DFT results

Within r2SCAN on HSE06 geometries, Ti-site Cd in antiferrodistortive strontium titanium trioxide (charge -1, spin 1/2, about C1 symmetry, nucleus: O with 1 Ti at 1.79 Å, 1 Cd at 2.15 Å and 4 Sr at 2.62 to 2.99 Å, 4.87 Å from the atom with the most spin) (remark: this charge is never the stable one; some of the distortion may be the host's own; in a test radical the isotropic part was over 25% off the all-electron value) is found to have an a_iso(¹⁷O) of -5.85 MHz and an electron–nuclear dipolar coupling constant T for ¹⁷O (A∥ = A_iso + 2T) of -2.86 MHz.

A defect pair of Ti-site Al and Ti-site Y in anatase titanium(IV) oxide (q = -1, S = 1/2, approximate Cs symmetry) was studied in DD-PBE0 on HSE06 geometries (remark: this charge is never the stable one), where its total spin-up minus spin-down population of the Al atoms equals -0.01 electrons, its total spin-up minus spin-down population of the O atoms equals 1.03 electrons, its total spin-up minus spin-down population of the Ti atoms equals -0.03 electrons and its total spin-up minus spin-down population of the Y atoms equals 0.00 electrons.

Within rev-vdW-DF2, Ga(CH3)3* on clean TiC(100) (intact molecule, surface coverage 0.82 nm^-2) (remark: at best metastable, as a reacted form is lower in r2SCAN+rVV10) is found to have a shortest Ga(adsorbate)-C(surface) bond length of 2.15 angstrom.

An In atom (bonded to 6 O at 2.07 to 2.36 Å) in In-Ga-Zn oxide (amorphous, 1:3:6 metal atomic ratio) (pristine structure from quench run 7) was studied in HSE06 on r2SCAN geometries (remark: such values missed their lab check, which had only other elements; a learned potential made the glass; the sign means little, as η is near 1), where its nuclear quadrupole interaction constant C_Q(¹¹⁵In) equals 248 MHz.

An O atom (bonded to 3 Ga; 3.73 Å from the defect) at interstitial H (charge -1; as H on metal; nearest metals Ga at 1.6 Å, Ga at 2.3 Å, Ga at 2.6 Å, Ga at 3.0 Å and Ga at 3.2 Å) in gallium zinc oxide (amorphous, 5 Ga per 1 Zn) was studied in DFT (r2SCAN) (remark: not checked against measurements; a learned potential made the glass; usually not the lowest form at this charge; without the cell's charged background, about 0.2 eV higher per unit of positive charge; with the core hole its sign may differ), where its ΔE_B(O 1s, initial state) with respect to the pristine-film O average equals 0.91 eV and its O 1s BE shift (initial state only, same atom, defective minus pristine) equals 0.14 eV.

An interstitial Co atom in ordered Ga0.75Al0.25P (P-43m) (chemically ordered alloy, elemental reservoirs (Δμ_i = 0 for all species)) was studied in r2SCAN with HSE06 band edges (remark: a lower state may be missing; not checked against measurements), where its formation energy with the Fermi level at midgap equals 1.90 eV and its favoured charge state with the Fermi energy at the middle of the band gap equals 1 e.

Within DFT (r2SCAN), Ca on Al's site next to F on O's site in alpha-Al2O3 (R-3c) (in its lowest form at each charge) (remark: not checked against measurements) is found to have a (0/+) donor level above the valence band of 0.09 eV, a pressure coefficient of ε(+1/0) − E_V of -4 meV/GPa and a linear pressure coefficient of E_CBM − ε(+1/0) of 53 meV/GPa.

A substitutional Ni impurity in Si (elemental silicon) (1 × 10²⁰ cm⁻³ defects in the -1 charge state, 1 unpaired electron each, excluding scattering by free carriers) was studied in HSE06 (partly with r2SCAN force constants) + T-matrix and Boltzmann transport (remark: the same calculation in r2SCAN missed its lab check on dopants that give free carriers; leaves out scattering by the defect's spin or reorientation; rough, as its electronic state depends on the k-points), where its mean defect scattering rate of 1 THz phonons equals 38 ns⁻¹, its mean defect scattering rate of 1.5 THz phonons equals 430 ns⁻¹, its mean defect scattering rate of 2 THz phonons equals 110 ns⁻¹, its mean defect scattering rate of 3 THz phonons equals 270 ns⁻¹, its mean defect scattering rate of 4 THz phonons equals 170 ns⁻¹ and its mean defect scattering rate of 6 THz phonons equals 130 ns⁻¹.

Rh(100) + 7.0 H/nm² (adsorbed on the bare surface) (1.15 nm² surface cell) was studied in r2SCAN+rVV10 (remark: from a provisional projection; its electronic state is in doubt), where its back-bond strength as mean ICOHP before modification, Rh–Rh bonds that stay intact at surface Rh bonding to 2 added H equals -1.33 eV and its average back-bond ICOHP to Rh after surface modification (unbroken bonds, surface Rh with 2 added H) equals -1.18 eV.

An interstitial Ru atom in ordered In0.5Al0.5P (P-4m2) was studied in r2SCAN with HSE06 band edges (remark: a lower state may be missing), where its highest stable charge state equals 2 e.

the gas-phase dissociative electron attachment e⁻ + WCl5(NEt2) → WCl4(NEt2) + Cl⁻ was studied in PBE0-D3(BJ)//ωB97X-D3(BJ) (remark: not checked against measurements), where its 0 K thermochemical limit for the reaction equals -1.31 eV.

Within r2SCAN+rVV10//rev-vdW-DF2, Si2H6* dissociation to 2 SiH3* on Mo(110) pre-covered with 3.6 Br atoms/nm² (surface cell area 1.12 nm²) (remark: the same calculation in rev-vdW-DF2 missed its lab check on clean surfaces' barriers; an adsorbed state may be short-lived; the barrier may be far too high, as the path may not begin at the reactant's lowest pose; only an estimate, as no saddle converged) is found to have a reverse barrier referenced to the products adsorbed separately of 0.86 eV.